Calculated properties

At the level of a mean-field microkinetic model on rev-vdW-DF2 (worse than guessing on published processes), the thermal ALD cycle Ru(tmm)(CO)3 / purge / O3 / purge for Ru on Ru(10-11) (doses: 10 Pa for 2 s then 100 Pa for 10 s, with 5 s purges, tmm: trimethylenemethane) (remark: this model missed its lab check; the model has no sink for the precursor's carbon, so any that stays limits growth; saturation is unsure, as dense layers rebuild the surface; rests on which adsorbates are assumed to crowd each other; the precursor may go on decomposing, so the real window may end far lower; the film may be impure) shows a lowest temperature of the ALD window (scanned from 50 to 400 °C) of 100 °C. At the DFT-HSE06 level, V_Al near the interfaces of SiO2 on polar-terminated Al0.25Ga0.75N (Al0.25Ga0.75N (000-1) N-face against SiO2, interface 2, 3.9 Å into Al0.25Ga0.75N, site bonded to 4 N) (remark: one site in one model; a metastable level; this method missed its lab check) shows a transition level above valence band of Al0.25Ga0.75N (0/-1) of 1.72 eV, a transition level below conduction band of Al0.25Ga0.75N (0/-1) of 1.99 eV, a transition level above valence band of amorphous SiO2 (0/-1) of 2.65 eV and a transition level below conduction band of amorphous SiO2 (0/-1) of 4.82 eV. According to HISS, an O vacancy with 2 N in place of 2 O beside it near the interface of orthorhombic HfO2(100) on amorphous SiO2 (0.7 Å into the orthorhombic HfO2 from interface 1) (remark: one site in one model; involves a charge at which two N have bonded as N2 or its anion; the defect moves or rebonds away from this site; includes a wider rearrangement of the stack; its depth differs with its charge; the same calculation in HSE06 missed its lab check) has a transition level above valence band of orthorhombic HfO2 (+6/+4) of 1.93 eV. According to LC-ωPBE-D3(BJ)/SMD//B3LYP-D4, H3PO4 cleavage of the Si-O bond of Si(OH)3-OSi(CH3)3, a cluster model of a silylated oxide or low-k film, in water (3 additional explicit water molecules, 1 M etchant, associative mechanism) (remark: this method missed its lab check) has a Gibbs energy of the reactant complex relative to the separated reactants (25 °C) of 17.1 kJ/mol, a Gibbs energy of the first intermediate relative to the separated reactants (adduct, 25 °C) of 62.3 kJ/mol, a Gibbs energy of the second transition state relative to the separated reactants (H transfer, 25 °C) of 67.3 kJ/mol, a Gibbs energy of the second intermediate relative to the separated reactants (adduct, 25 °C) of 52.8 kJ/mol, a Gibbs energy of the third transition state relative to the separated reactants (H transfer, 25 °C) of 72.5 kJ/mol and a Gibbs energy of the third intermediate relative to the separated reactants (adduct, 25 °C) of 73.0 kJ/mol. According to r2SCAN ΔSCF on HSE06 geometries, an Al atom (bonded to 5 O at 1.84 to 2.12 Å and 1 As at 2.73 Å; bonded to the added O; 1.4 Å into the amorphous Al2O3 from the interface) at an As dangling bond (backed by one Al, one Ga and one In) with added OH (charge -1; spin moment 1 μB; 0.1 Å into the In0.5Ga0.5As from the interface) in a stack of Al2O3 on As-terminated In0.5Ga0.5As(001) (remark: atoms' shifts narrowly missed their lab check; one small model of the interface; the alloy is an ordered stand-in; the mean of any spin-split line; the passivant doesn't stay bonded at the defect; the defect has rebonded away from its first site; the frozen core made Al's shifts 12% off in test molecules) has a core-level Al 2p binding-energy shift (relative to the mean line inside the amorphous Al2O3 without the defect) of -0.77 eV. According to DFT-r2SCAN, ruthenium interstitial in amorphous TiSi2O6 (Fermi energy at midgap) (remark: not checked against measurements; a learned potential made the glass; a higher charge may be more stable) has a most stable charge state of 2 e. At the DFT-HSE06 level, a substitutional Se impurity next to Ni at an interstitial site in diamond cubic Si (ground-state structure at each charge state q) shows a lowest principal value of the elastic dipole (positive if it expands the crystal) (charge 0) of 2.2 eV, a middle principal value of the elastic dipole (positive if it expands the crystal) (charge 0) of 2.8 eV and a highest principal value of the elastic dipole (positive if it expands the crystal) (charge 0) of 7.7 eV. According to DFT-HSE06, Ti at the Ga position in beta-Ga2O3 (Ga site surrounded by 6 O atoms averaging 2.00 Å away, m_tot(q = +1) = 0 μB, m_tot(q = 0) = 1 μB) (remark: the host also self-traps holes; such energies were too low in their lab check) has a vertical emission energy if radiative (hole capture at charge 0) of 2.45 eV.